Within r²SCAN+rVV10, Y6SnSb2 (P-62m) is found to have an Y 4d partial density of states at the Fermi level per eV per Y atom of 0.89, a Sn 5s partial density of states at the Fermi level per eV per Sn atom of 0.023, a Sn 5p partial density of states at the Fermi level per eV per Sn atom of 0.13, a Sb 5s partial density of states at the Fermi level per eV per Sb atom of 0.006 and a Sb 5p partial density of states at the Fermi level per eV per Sb atom of 0.071.

Within r²SCAN, Pd3Zn (I4/mmm) is found to have a mean net atomic charge of Pd from Bader analysis of -0.19 e and a mean net atomic charge of Zn from Bader analysis of 0.56 e.

Within r²SCAN, Ba2In3Sn2 (C2/m) is found to have a real relative permittivity (n² − k²) at 633 nm of 0.81 and an ε_2 at 633 nm of 21.

SiTe (Cm) was studied in r²SCAN+rVV10, where its electron effective mass parallel to the layers equals 0.32 m0, its DOS effective mass m_d* of the conduction band equals 0.99 m0, its effective density of states for electrons at T = 300 K equals 2.5e+19 cm⁻³, its energy of the next conduction band above the lowest one equals 0.36 eV, its effective mass (holes) equals 0.50 m0 and its in-plane hole effective mass equals 0.34 m0.

Within r²SCAN, CdSeO3 (P21/c) is found to have a mean Bader atomic volume of cadmium of 15.4 Å3, a mean Bader atomic volume of selenium of 18.0 Å3 and a mean Bader atomic volume of oxygen of 15.2 Å3.

CuCr3(PO4)4 (Pm) was studied in r²SCAN+U, where its 3d-projected electron count per Cu site in the occupied bands equals 9.1, its DOS-weighted average of E − E_VBM over occupied Cu 3d states equals -3.48 eV, its 3d-projected electron count per Cr site in the occupied bands equals 4.0, its DOS-weighted average of E − E_VBM over occupied Cr 3d states equals -2.71 eV, its 3p-projected electron count per P site in the occupied bands equals 1.0 and its DOS-weighted average of E − E_VBM over occupied P 3p states equals -5.85 eV.

Tl2PuBr2Cl4 (C2/m) was studied in r²SCAN+rVV10, where its m(Pu) equals 3.87 Bohr magnetons and its m(Br) equals -0.03 Bohr magnetons.

HfTaPt4 (C2/m) was studied in r²SCAN, where its bare Drude plasma energy equals 4.70 eV, its lowest bare plasma energy over all polarisations equals 3.94 eV, its lowest plasmon excitation energy equals 12.06 eV, its solar absorptance α_s (opaque) equals 52 %, its luminous transmittance T_lum for a 10 nm thin film equals 29 % and its width of the photon-energy range with hyperbolic dispersion equals 0.00 eV.

RbTl2Rh3F12 (R-3m) was studied in r²SCAN, where its Pugh's ratio B/G equals 2.22, its longitudinal sound velocity v_L equals 3.03 km/s, its shear wave velocity equals 1.60 km/s, its mean sound speed equals 1.79 km/s, its Θ_D equals 211 K and its minimum lattice thermal conductivity equals 0.54 W/mK.

Within r²SCAN, Ta4Nb3Au (Pmmm) is found to have a formation energy of -0.04 eV per atom.

Within r²SCAN+rVV10, K3Pb2NpTe6 (C2/m) is found to have a principal component of the electric field gradient at the lead site of -2.27 ×10²¹ V/m² and a η_Q(Pb) of 0.09.

Within r²SCAN+rVV10, BiI2Br (C2/m) is found to have a calculated smallest direct gap of 2.62 eV and a calculated E_gap with SO coupling of 1.56 eV.

V9GaGe2 (Pmmm) was studied in r²SCAN, where its principal component of the electric field gradient at the gallium site equals 0.51 ×10²¹ V/m², its η_Q(Ga) equals 0.72, its modulus of the gallium nuclear quadrupole coupling e²Qq/h equals 2.13 MHz and its highest pure quadrupole resonance frequency of gallium equals 1.15 MHz.

Within r²SCAN, RhAl3 (P63/mmc) is found to have a formation energy of -0.69 eV per atom.

Rh2Pt8Zn (C2/m) was studied in r²SCAN, where its mean Bader atomic volume of rhodium equals 13.5 Å3, its mean Bader atomic volume of platinum equals 15.8 Å3 and its mean Bader atomic volume of zinc equals 9.6 Å3.

Within r²SCAN, SrZn2InSn (I4mm) is found to have a CIE 1976 lightness of 80, an a* of -1, a CIELAB b* of -2 and a metric chroma C*_ab of 2.

Within HSE06, Cs2YbBr4 (I4/mmm) is found to have a calculated smallest direct gap of 2.86 eV, a calculated E_gap with SO coupling of 2.24 eV and a calculated minimum vertical band gap in the presence of SOC of 2.24 eV.

Within r²SCAN, La4IrSn8 (Pmm2) is found to have a 5s-projected electron count per Sn site in the occupied bands of 1.4, a band center ε_5s − E_F of occupied Sn states of -7.03 eV, a 5p-projected electron count per Sn site in the occupied bands of 2.6 and a band center ε_5p − E_F of occupied Sn states of -2.15 eV.

Within r²SCAN+rVV10, CaI2 (P-3m1) is found to have a DOS effective mass m_d* of the conduction band of 2.3 m0, an effective density of states for electrons at T = 300 K of 8.6e+19 cm⁻³, an energy of the next conduction band above the lowest one of 1.61 eV, an effective mass (holes) of 0.90 m0, a valence-band density-of-states effective mass of 1.2 m0 and a hole effective density of states (Nv) at 300 K of 3.2e+19 cm⁻³.

Nb2MoTe6 (C2/m) was studied in r²SCAN+rVV10, where its small-sphere absorption in water over the 400–700 nm range equals 9.0 μm²/μm³ and its small-sphere absorption in water over the 700–1350 nm range equals 4.9 μm²/μm³.

half-Heusler VRuSb (F-43m) was studied in r²SCAN, where its mean net atomic charge of V from Bader analysis equals 1.12 e, its mean net atomic charge of Ru from Bader analysis equals -1.10 e and its mean net atomic charge of Sb from Bader analysis equals -0.02 e.

Within r²SCAN, Y2PtCu3Ga4 (P-4m2) is found to have an intensity reflection coefficient at 450 nm of 46 %, an intensity reflection coefficient at 550 nm of 55 %, an intensity reflection coefficient at 633 nm of 68 % and an intensity reflection coefficient at 650 nm of 69 %.

TiPdIn2 (P4/mmm) was studied in r²SCAN, where its 3d-projected electron count per Ti site in the occupied bands equals 2.9, its band center ε_3d − E_F of occupied Ti states equals -1.28 eV, its 4d-projected electron count per Pd site in the occupied bands equals 9.4, its band center ε_4d − E_F of occupied Pd states equals -3.28 eV, its 5s-projected electron count per In site in the occupied bands equals 1.0 and its band center ε_5s − E_F of occupied In states equals -6.41 eV.

Ti6CCl12 (P1) was studied in r²SCAN+U, where its mean net atomic charge of Ti from Bader analysis equals 1.73 e, its mean net atomic charge of C from Bader analysis equals -2.15 e and its mean net atomic charge of Cl from Bader analysis equals -0.69 e.